Computed values

According to MACE-MPA-0 (machine-learned potential), SrBeAsH in P3m1, no. 156 has an E_f of -0.8 eV per atom.